| compound | symmetry | case | experiment | functional | remark | result |
|---|---|---|---|---|---|---|
| TmCo3Ag2 | P6/mmm | - | - | PET-OMat-S (machine-learned potential) | - | wavenumber of the lowest-lying optical phonon at the Brillouin zone centre (negative if imaginary) -45.38 cm⁻¹ |
| HfAl2BaO6 | Imm2, #44 | - | - | GGA-PBE | - | CBM effective mass 1.57 m₀ |
| Mo3TiN4 | P-6m2, #187 | +1.5% biaxial strain in the (0001) plane | - | PET-OMat-S (machine-learned potential) | - | elastic strain energy 8.519 meV per atom; mean in-plane stress (negative in compression) 8.747 GPa |
| Mn2PCl | P3m1, #156 | no spin | - | DFT-LDA | - | density of states N(E) averaged over approximately EF ± 0.2 eV 0.975 states/eV per atom; ⟨vF⟩ 1.894 10⁵ m/s |
| Ag3Ni4Ca2 | Cmcm, #63 | - | - | GGA-PBE | - | average volume per atom 17.9 Å³/atom |
| SnHfTe4 | I-4, #82 | -1.2% biaxial strain in the (001) plane | - | GGA-PBE | doubtful: the gap is so narrow that the bands may be inverted | CBM effective mass 0.58 m₀ |
| NiPtSi | F-43m, #216 | - | - | GGA-PBE | without LO-TO splitting | maximum zone-center phonon frequency (no LO-TO splitting) 264 cm⁻¹ |
| Au5Ba | P6/mmm, #191 | +4.5% uniaxial strain along [1-100] | unstrained Au5Ba (CaZn5 type, P6/mmm): a = 5.69, c = 4.54 Å | r²SCAN | doubtful | lattice constant c 4.476 Å |